compound & system & method & remark & result \\
\hline
loss of one O atom from adsorbed RhO(CH2CHCH2) to the Rh(100) surface, leaving Rh(CH2CHCH2)* and O* & - & rev-vdW-DF2 & this method puts whole depositions too far uphill & reaction energy E_rxn, non-interacting separate adsorbates -0.02 eV \\
the reaction CH3OH* + I* → CH3O* + HI* on Mo(321) precovered with 5.4 I per nm² & 1.11 nm² cell & optB88-vdW//rev-vdW-DF2 & not checked against measurements & reaction energy E_rxn, non-interacting separate adsorbates 0.19 eV \\
surface step AlH(CH3)2(ads) → AlH(CH3)(ads) + CH3(ads) on Al/Ni-terminated NiAl(110) with a preadsorbed Cp coverage of 3.7 nm⁻² & A = 1.64 nm² & RPBE//rev-vdW-DF2 & this method puts whole depositions too far uphill; the layer rearranges into a higher form than its reference, and a lower one may exist & reaction energy E_rxn, non-interacting separate adsorbates 0.55 eV \\
the reaction IrF6* + H* → IrF5* + HF* on Ir(100) & - & rev-vdW-DF2 & this method puts whole depositions too far uphill & reaction energy E_rxn, non-interacting separate adsorbates -0.97 eV \\
CH3N(CH2)CH3_ads → CH3N(CH2)CH2_ads + H_ads on aluminum-terminated Ni2Al3(10-11) & - & optB88-vdW//rev-vdW-DF2 & not checked against measurements & reaction energy E_rxn, non-interacting separate adsorbates -0.51 eV \\
reaction Al(N(CH3)2)(hfac)* → Al(N(CH3)2)* + hfac* on Al/Cu-terminated η2-CuAl(001) (axes b < c < a) & hfac: hexafluoroacetylacetonate & r²SCAN+rVV10//rev-vdW-DF2 & this method puts whole depositions too far uphill & reaction energy E_rxn, non-interacting separate adsorbates 1.10 eV \\
CHNH* → CNH* + H* step on Al-terminated D0₂₃-ZrAl3(110) & - & rev-vdW-DF2 & not checked against measurements & reaction energy E_rxn, non-interacting separate adsorbates 0.75 eV \\
densified a-SiO2 & reaction Si-O + H2 → Si-H + H-O of one molecule with one Si-O bond, attack on Si bonded to 4 O, cleaving one typical 1.62 Å bond to O that bridges 2 Si at 137° & rev-vdW-DF2 on r²SCAN+rVV10 geometries & the same calculation in r2SCAN+rVV10 missed its lab check on reaction energies; the glass is a bond-switching model & energy change on reaction, starting from the free gas and the gas-free glass (negative when favoured) 1.97 eV \\
Si0.5Ge0.5(100)-(2×1), with one Cl on each dimer atom & etch step (*Si)SiCl3 + HCl(g) → *SiH + SiCl4(g) (HCl breaking the last Si-Si back bond; once the site has reacted with 2 HCl), at the Si that starts bonded to Cl at 2.04, Cl at 2.04, Cl at 2.04 and Si at 2.38 Å, whose 2.38 Å bond breaks, 1.22 nm² cell & r²SCAN+rVV10 & not checked against measurements; includes the strain of a crowded layer; may include the relief of strain in an etched pit; one random arrangement of the alloy & overall reaction energy (isolated reactants to isolated products) -1.31 eV; energy of the adsorbed products relative to the separated reactants -1.70 eV; E_des of the gaseous product 0.40 eV \\
loss of one H atom from adsorbed CH3NH2 to the Pt(111) surface, leaving CH3NH* and H* & - & r²SCAN+rVV10//rev-vdW-DF2 & not checked against measurements & reaction energy E_rxn, non-interacting separate adsorbates 0.44 eV \\
the reaction Al(dmap)(CH3)2* → Al(dmap)(CH3)* + CH3* on Al/Cu-terminated θ-CuAl2(101) & dmap: 1-dimethylamino-2-propoxide & rev-vdW-DF2 & this method puts whole depositions too far uphill & reaction energy E_rxn, non-interacting separate adsorbates -0.37 eV \\
reaction Co(cyclo[C(CHCH3)CHCHCHCH])(EtCp)* → Co(EtCp)* + cyclo[C(CHCH3)CHCHCHCH]* on Co/Si-terminated CoSi2(110) & - & r²SCAN+rVV10//rev-vdW-DF2 & this method puts whole depositions too far uphill & reaction energy E_rxn, non-interacting separate adsorbates -2.10 eV \\
reaction CH3C(CH2)C(CH3)CH3* → dmbd* + H* on Al/Ru-terminated RuAl(110) & dmbd: 2,3-dimethylbutadiene & r²SCAN+rVV10//rev-vdW-DF2 & not checked against measurements; the slab's lower magnetic state isn't used & reaction energy E_rxn, non-interacting separate adsorbates -0.49 eV \\
reaction Si2H6* + F* → SiH3SiH2* + HF* on Mo/Si-terminated tetragonal MoSi2(110) & - & optB88-vdW//rev-vdW-DF2 & not checked against measurements; an adsorbate has partly split & reaction energy E_rxn, non-interacting separate adsorbates 0.76 eV \\
SiH4* + F* → SiH3* + HF* step on Si-terminated Mo3Si(110) bearing a F precoverage of 17.7 atoms per nm² & A = 1.35 nm² & optB88-vdW//rev-vdW-DF2 & not checked against measurements; the surface itself rearranges; it may split as it lands; the layer rearranges into a higher form than its reference, and a lower one may exist & reaction energy E_rxn, non-interacting separate adsorbates 1.47 eV \\